Simulation summary

monoclinic CuCo$_{3}$(PO$_{4}$)$_{4}$ (space group Pm, No. 6) / r2SCAN+U / energy of formation -1.84 eV per atom
tetragonal Au$_{2}$ZnGa (space group P4/mmm, No. 123) / r²SCAN / width of hyperbolic range 0.00 eV / mean interband ε2 from 800 to 2500 nm 54